Calculated properties

We ran ωB97X-D3(BJ) on the transition state of the gas-phase ligand exchange Zr(N(CH3)2)4 + Si2H6 → ZrH(N(CH3)2)3 + CH3N(CH3)SiH2SiH3 (singlet path) and found that its incipient Si–N bond distance is 1.96 Å and its forming-bond Si-N Mayer BO is 0.64. We ran B3LYP-D4/C-PCM on transition state 2 of the SiF3-N(CH3)2 + HF2⁻ reaction in aqueous solution (Si–N scission, cluster model of SiCN) (3 further explicit waters, etchant at 1 mol/L, associative path; at this point: 2 H transfers) and found that its internuclear distance of the scissile Si–N bond to the leaving group is 1.794 Å and its magnitude of the imaginary vibrational frequency is 880 1/cm. When the second intermediate in the aqueous cleavage of the Si-N bond of Si(SiH3)2(NH2)-NHSiH3 (a cluster model of silicon-rich nitride) by water (3 further explicit waters, in pure water, associative path; at this point: adduct) is calculated with B3LYP-D4/C-PCM, the internuclear distance of the scissile Si–N bond to the leaving group is 2.138 Å, the Si–O bond distance (new bond) is 1.646 Å and the angle θ between the newly formed bond and the bond to the leaving group (LG) is 87 deg. We ran B3LYP-D4/C-PCM on the third transition state for Si–N bond cleavage by aqueous H3PO4 in the silicon nitride cluster model SiF3-NHSiH3 (no further explicit waters, etchant at 1 mol/L, associative path; at this point: Si-N breaks and H transfer) and found that its internuclear distance of the scissile Si–N bond to the leaving group is 3.230 Å and its magnitude of the imaginary vibrational frequency is 135 1/cm. When the second transition state in the aqueous cleavage of the Si-N bond of Si(NH2)3-NH2 (a cluster model of silicon nitride) by HF (2 further explicit waters, etchant at 1 mol/L, associative path; at this point: Si-N breaks) is calculated with B3LYP-D4/C-PCM, the internuclear distance of the scissile Si–N bond to the leaving group is 2.771 Å and the magnitude of the imaginary vibrational frequency is 83 1/cm.